Calculated properties

ωB97M-V/SMD//B3LYP-D4 run on the second intermediate in the aqueous cleavage of the Ti-O bond of Ti(OH)3-OTi(OH)3 (a cluster model of TiO2) by HF2⁻ with NH4⁺, 3 further explicit waters, etchant at 1 mol/L, its parts already together, a path on which the metal first binds the new group; at this point: with the bond whole and a new group other than water on the metal finished: Ti-O Wiberg bond order (bond to the leaving group) = 1.2